DFT results

compound & symmetry & theory & ΔHf [eV/atom] \\
\hline
ReZn6 & Fm-3m, cubic & r²SCAN & -0.10 \\
Cd2PI & I-42d & r²SCAN+rVV10 & -0.35 \\
MgIr3Si7 & R-3c, rhombohedral & r²SCAN & -0.53 \\
Sr2SF2 & P-3m1, trigonal & optB86b-vdW & -3.36 \\